Calculated properties

According to PBE, the C16 NiZr2 (101) surface [I4/mcm] (8.2 Å film) has a density of states within about 0.2 eV of the Fermi energy of 1.277 states/eV per atom.

At the LDA level, a two-dimensional crystal of As3I3Te2W4 [Pm] (1 layer) shows a density of states within about 0.2 eV of the Fermi energy of 0.434 states/eV per atom.

At the r2SCAN+rVV10 level, the AlBMo MAB phase (001) surface (7.7 Å film) shows a density of states within about 0.2 eV of the Fermi energy of 0.460 states/eV per atom.

At the r2SCAN level, the CoGe3Hf3Pd2 (010) surface [Amm2] (17.7 Å film) shows a density of states within about 0.2 eV of the Fermi energy of 0.477 states/eV per atom.

According to LDA, a slab cut parallel to the (110) plane of CdHf (about 9 Å thick ({100} on the underlying cubic axes)) has a density of states within about 0.2 eV of the Fermi energy of 0.798 states/eV per atom.

According to MS2, GeSi3TaW [Amm2] has a density of states within about 0.2 eV of the Fermi energy of 0.241 states/eV per atom.

At the r2SCAN level, a (110) film of ScAu2In (about 7 Å thick, with Pd for the outermost Au) (remark: doubtful) shows a density of states within about 0.2 eV of the Fermi energy of 0.510 states/eV per atom.

According to PBE, the (001) surface of Pd4Se [P-421c] (11.3 Å film) has a density of states within about 0.2 eV of the Fermi energy of 0.634 states/eV per atom.

At the PBEsol level, a slab cut parallel to the (110) plane of AuPbY (about 10 Å thick, with Cd for the outermost Au) shows a density of states within about 0.2 eV of the Fermi energy of 0.671 states/eV per atom.

According to PBE, GePt2Si [Pmn21] has a density of states within about 0.2 eV of the Fermi energy of 0.241 states/eV per atom.

According to PBE, the CoSn2 (101) surface [I4/mcm] (10.2 Å film) has a density of states within about 0.2 eV of the Fermi energy of 0.748 states/eV per atom.

At the PBEsol level, a slab cut parallel to the (010) plane of PtSi2Ti (about 9 Å thick (on the ordered crystal's own axes), with Al for the outermost Si) shows a density of states within about 0.2 eV of the Fermi energy of 0.613 states/eV per atom.

At the PBE level, the Bi2Fe2Rb (101) surface [I4/mmm] (7.0 Å film) shows a density of states within about 0.2 eV of the Fermi energy of 0.704 states/eV per atom, an electron spin polarization in an energy window around E_F of 1.75 % and a largest local magnetic moment (spin contribution) of 2.749 μ_B.

According to PBE+D3(BJ), BeHg2Zn [P21] has a density of states within about 0.2 eV of the Fermi energy of 0.272 states/eV per atom.

According to r2SCAN, a (110) film of RuAl (about 11 Å thick, with Ta for the outermost Al) (remark: doubtful) has a density of states within about 0.2 eV of the Fermi energy of 0.599 states/eV per atom.

According to PBE, the HgMgS2 (110) surface [P4/mmm] (10.9 Å film) (remark: doubtful) has a density of states within about 0.2 eV of the Fermi energy of 0.171 states/eV per atom.